We ran MACE-MPA-0 (machine-learned potential) on Rh2O3(II)-type Ga$_{2}$O$_{3}$ (+0.5% biaxial strain parallel to (010)) and found that its strain energy per atom is 0.540 meV per atom and its average of the two in-plane principal stresses (tension taken as positive) is 1.768 GPa.

We ran GGA-PBEsol on Pb$_{3}$Sn$_{3}$SeS$_{5}$ [Cm, no. 8] (+0.75% biaxial strain parallel to (100)) and found that its strain energy per atom is 0.655 meV per atom and its average of the two in-plane principal stresses (tension taken as positive) is 0.535 GPa.

We ran r²SCAN on CsKRb$_{2}$Li$_{4}$Te$_{4}$ [I4mm, no. 107] (+0.75% biaxial strain parallel to (001)) and found that its strain energy per atom is 0.383 meV per atom and its average of the two in-plane principal stresses (tension taken as positive) is 0.248 GPa.

We ran GGA-PBEsol on TiO2 [Pna21] (+1% uniaxial strain along [010]) and found that its strain energy per atom is 0.263 meV per atom and its uniaxial stress (tension positive) is 0.358 GPa.

We ran r²SCAN+rVV10 on AlBN$_{2}$ [Cm, no. 8] (+1.5% biaxial strain parallel to (001)) and found that its strain energy per atom is 6.414 meV per atom and its average of the two in-plane principal stresses (tension taken as positive) is 7.863 GPa.

When BaYCuSe$_{3}$ [Cmcm, no. 63] (-2% biaxial strain parallel to (001)) is calculated with GGA-PBEsol, the strain energy per atom is 7.486 meV per atom and the average of the two in-plane principal stresses (tension taken as positive) is -2.510 GPa.

When NbVO$_{5}$ [Ama2, no. 40] (+3.6% biaxial strain parallel to (001)) is calculated with r²SCAN+D3(BJ)-ATM, the strain energy per atom is 8.573 meV per atom and the average of the two in-plane principal stresses (tension taken as positive) is 1.979 GPa.

We ran PET-OMAD-S (machine-learned potential) on KAuO2 [Cmcm] (+1.5% biaxial strain in the (001) plane, other dimensions held) and found that its strain energy per atom is 1.811 meV per atom and its average of the two in-plane principal stresses (tension taken as positive) is 0.964 GPa.